Simulation summary

crystal & symmetry & case & method & remark & result \\
\hline
aluminum- and fluorine-doped tetragonal HfO$_{2}$ (space group P42/nmc) with Al on 3.12% of the cation sites and F on 1.56% of the anion sites & - & 0 GPa, Hf$_{31}$AlO$_{63}$F quasirandom supercell, single configuration & LDA & not checked against measurements & direction-averaged optical permittivity 5.13 \\
gadolinium- and germanium-doped Pca2_1 Hf$_{0.5}$Zr$_{0.5}$O$_{2}$ with the two dopants on 6.25% and 3.12% of the cation sites respectively and 1.56% of the O sites vacant for charge compensation & - & σ = 0, Zr$_{15}$Hf$_{14}$Gd$_{2}$GeO$_{63}$ SQS (one configuration), homogeneous P reversal through P4_2/nmc & r2SCAN+rVV10 & - & mean anion–cation relative displacement 0.491 Å; mean effective charge of an anion over its switching displacement -1.97 e \\
surface reaction Al(CH$_{3}$)$_{2}$Cl$_{2}$(ads) + CoCl(ads) → Al(CH$_{3}$)Cl$_{2}$(ads) + Co(CH$_{3}$)Cl(ads) on Al/Co-terminated CoAl(110) & - & - & RPBE//rev-vdW-DF2 & a bond is so stretched that an adsorbate may be little more than its pieces; a pose with a barely broken bond is lower; the program warned about an electronic state; further bonds break past the saddle & activation energy relative to the separately adsorbed reactants 1.02 eV \\
gaseous SiH3O⁺ & - & singlet, rearranged, cation of: siloxy radical & ωB97X-D3(BJ) & - & net Hirshfeld charge on the O atom -0.22 e \\
amorphous In-Ga-Zn oxide (In:Ga:Zn = 5:1:3) & - & In atom (bonded to 5 O; 4.00 Å from the defect) at interstitial H (charge -1; as H on metal; nearest metals In at 2.0 Å, In at 2.0 Å, Zn at 2.4 Å, Zn at 2.8 Å and In at 3.6 Å) & HSE06 on r2SCAN geometries & such values missed their lab check, which had only other elements; a learned potential made the glass; usually not the lowest form at this charge; the sign means little, as η is near 1 & quadrupole coupling constant C_Q of ¹¹⁵In -186 MHz \\
hexagonal boron nitride & - & interstitial Li & DD-RSH-CAM & a lower state may be missing; this method missed its lab check & trap level E$_{t}$ − E$_{v}$ (+/0) 6.04 eV; donor ionization energy (+/0) 0.69 eV \\
cubic molybdenum & Im$\bar{3}$m & (110)[1$\bar{1}$1] shear loading, all other σ$_{ij}$ = 0 & PBEsol & the same calculation in r2SCAN missed its lab check & ideal shear strength (first maximum of the true stress) 16.6 GPa \\
p(2×2) asymmetric-dimer reconstruction of clean Si(100) & - & surface Si atom (bonded to 3 Si, and to C of the adsorbate; 0.5 Å below the adsorbate-free surface's top heavy atom) beside reacted W(CO)6 (split into C5O5W (on Si) and CO (on Si)), adsorbate coverage of 0.85 per nm² & r2SCAN on r2SCAN+rVV10 geometries & other products may be lower & Bader atomic charge q(Si) in the electronic ground state 0.17 e; QTAIM charge of Si in the presence of the core hole, including the hole's charge -0.37 e \\